According to r2SCAN, ZrSc₄P₅ in P6₃/mmc has a compression modulus of 110 GPa.
According to r2SCAN, from the elastic constants, NdCrB4 in Cmmm has a v_L (polycrystal) of 8.37 km s⁻¹, a v_t (polycrystal) of 5.45 km s⁻¹ and a Debye temperature θ_D calculated from elastic constants of 810 K.
At the r2SCAN+rVV10 level, ZnSb in P6₃/mmc shows a formation energy per atom of 0.05 eV/atom. When ZnSb (Pbca) is measured, the formation enthalpy is -3.5 kcal/mol (298 K).
At the r2SCAN, static, by perturbation theory level, Mg3GeSb4(BF4)4F18 in R3 shows a static Kurtz–Perry effective NLO coefficient d_KP of 1.15 pm/V and a largest zero-frequency second-harmonic coefficient d for co-polarized fields of 1.67 pm/V.
At the r2SCAN+rVV10 level, Al₂ScLi in Fm3̄m shows a theoretical density of 2.49 g/cm³, an energy relative to competing phases of 147 meV per atom, a cohesive energy of 3.58 eV/atom and a D(E_F) of 0.29 per eV per atom.
According to HSE06, on the structure from HSEsol, La2Ti4O11 in P21 has an ion-clamped dielectric constant from the HSE06 hybrid functional of 5.51.
According to r2SCAN with the gap of G0W0 from r2SCAN, with independent particles, Sn₆SiO₈ in F4̄3m (gap: G0W0, wavelength: 248, period: 100, width: 30, height: 150) has a film RI at 248 nm of 2.88 and a k (film, λ = 248 nm) of 0.96.
At the r2SCAN, from the Fermi surface level, B19 IrMo shows a ⟨ħω_p⟩ of 6.90 eV.
At the r2SCAN level, V₂RhIn₅Zn₄O₁₈ in C2/m shows a theoretical density of 6.34 g/cm³, an energy relative to competing phases of 17 meV per atom and a cohesive energy of 4.67 eV/atom.
According to a learned potential, on a structure that the potential relaxed and DFT didn't, La2O2Te5 in Cmcm has a mean atomic volume of the structure optimised with a machine-learned potential and not with DFT of 26.92 A^3/atom, a MLFF formation energy E_form of the MLFF-optimised structure without DFT re-optimisation of -1.752 eV/atom and a ΔE_MLIP vs. competing phases (MLIP-relaxed, not DFT-relaxed) of 98 meV per atom.
At the r2SCAN, intrinsic part, bands filled at 300 K level, Th3Ge2 in P4/mbm shows a spin-Hall conductivity (SHC) at the r²SCAN level of -319 ħ/e S/cm and a collinear spin Hall conductivity from r2SCAN with spins parallel to the spin current of 206 ħ/e S/cm.
According to r2SCAN, with independent particles, LaCa₃Si₄ in Pmm2 has a k (film, λ = 365 nm) of 2.42 and a film RI at 365 nm of 2.95.
At the HSE06 level, VNb₂AlLi₂O₁₀ in I4/m shows a calculated minimum direct band gap of 3.24 eV.
According to r2SCAN, W₂Na₂O₇ in Ima2 has an ε_∞ (r2SCAN) of 4.26.
At the r2SCAN level, HfTi5N6 in C2/m shows a ħω_p (r²SCAN) of 6.65 eV, an electrical resistivity of a square nanowire 8 nm wide at 300 K (r2SCAN) of 31.0 μΩ·cm, a phonon contribution to the resistivity at 77 K (Ziman formula, r2SCAN meta-GGA) of 2.06 μΩ·cm, an electron transport lifetime τ_tr at 300 K (Drude model, r2SCAN) of 4.8 fs, a phonon-limited (1/ρ)(dρ/dT) at T = 300 K from r2SCAN of 0.422 % per K and a ratio of the largest to the smallest principal resistivity calculated with r2SCAN of 1.12.
According to r2SCAN, Ta₁₈Bi₄O₁₃ in P4/mmm has a compression modulus of 166 GPa.